Simulation summary

- Ba2Pd7 (space group R-3m): r2SCAN imaginary part of the interband dielectric function at 3 eV 12, imaginary part of the interband dielectric function at 5 eV 6.4
- rhombohedral Ti2CN (space group R-3m): r2SCAN imaginary part of the interband dielectric function at 0.5 eV 6.5, imaginary part of the interband dielectric function at 0.75 eV 5.2, imaginary part of the interband dielectric function at 1 eV 4.9, imaginary part of the interband dielectric function at 1.25 eV 4.2, imaginary part of the interband dielectric function at 1.5 eV 4.4, imaginary part of the interband dielectric function at 2 eV 5.7